Q: What does HISS give for Ba on Hf's site next to F on O's site in monoclinic HfO2 (space group P21/c) (on the O site with 3 Hf neighbours at a mean 2.08 Å, net spin 1 μB at charge -2 and 0 μB at charge -3) (remark: it has rearranged away from the named sites; one charge is never the lowest (negative U); the host also self-traps holes; such values missed their lab check)?
A: The emission width at 0 K (hole capture at charge -3) is 0.50 eV.

Q: What does HSE06 hybrid DFT give for Mo_{Al} in alpha-Al2O3 (overall spin moment 3 μB when the defect charge is 0, 2 μB when it is -1) (remark: such values missed their lab check)?
A: The emission width at 0 K (hole capture at charge -1) is 0.74 eV.

Task: estimate the HSE06 hybrid DFT result for a vanadium interstitial neighboring substitutional Au in diamond cubic Si (overall spin moment 1 μB when the defect charge is +1, 2 μB when it is 0) (remark: may be a broken-symmetry spin state; such values missed their lab check).
Answer: emission width at 0 K (electron capture at charge +1) 0.05 eV and emission width at 0 K (hole capture at charge 0) 0.09 eV

Q: What does HSE06 hybrid DFT give for As_{i} in zinc-blende GaAs (space group F-43m) (net magnetization 1 μB (q = 0), 0 μB (q = -1), metastable geometry for q = 0) (remark: such values missed their lab check)?
A: The emission width at 0 K (hole capture at charge -1) is 0.11 eV.

Q: What does DD-r2SCAN give for a V_{Si}-Mg_{Si} pair in 4H-SiC (space group P63mc) (Si(k) and Si(k) sites, total magnetization 1 μ_B (q = +1) and 0 μ_B (q = 0)) (remark: the spin is unsure; may be a broken-symmetry spin state; the same atoms are lower as another defect; such values missed their lab check)?
A: The emission width at 0 K (electron capture at charge +1) is 0.42 eV.

Q: What does r2SCAN meta-GGA give for a V_{N}-Fe_{Ga} pair in wurtzite GaN (overall spin moment 4 μB when the defect charge is 0, 3 μB when it is -1) (remark: such values missed their lab check)?
A: The emission width at 0 K (hole capture at charge -1) is 0.39 eV.